r2SCAN molecular dynamics predicts that one impact of a neutral 50 eV Ar atom on Si(100)-(2×1), with one Cl on each dimer atom (incident at 30° from the normal, on a line that passes 1.19 Å from Cl 1.9 Å above the top and 1.03 Å from Si 1.2 Å below the top, slab at 0 K, depths below the host's highest atom, negative above it) (remark: one trajectory, not a mean) has a nearest-neighbor distance of the projectile at t = 23.1 fs of 1.80 Å, a nearest-neighbor distance of the projectile at t = 28.3 fs of 2.32 Å, a nearest-neighbor distance of the projectile at t = 60.5 fs of 2.07 Å, a nearest-neighbor distance of the projectile at t = 132.5 fs of 2.60 Å, a nearest-neighbor distance of the projectile at t = 211.2 fs of 3.04 Å and a nearest-neighbor distance of the projectile at t = 298 fs of 4.18 Å.

r2SCAN molecular dynamics predicts that one impact of a neutral 25 eV Ar atom on reconstructed bare monoclinic HfO₂(001) (incidence along the normal, b = 1.72 Å to O at the top and b = 0.10 Å to Hf at depth 0.9 Å below the top, aimed 0.1 Å from the highest Hf atom, slab at 0 K, depths referenced to the host's highest atom, positive below, negative above) (remark: one trajectory, not a mean) has a nearest-neighbor distance of the projectile at t = 39.9 fs of 2.25 Å, a nearest-neighbor distance of the projectile at t = 48.6 fs of 2.85 Å, a nearest-neighbor distance of the projectile at t = 57.1 fs of 3.35 Å and a nearest-neighbor distance of the projectile at t = 65.6 fs of 3.83 Å.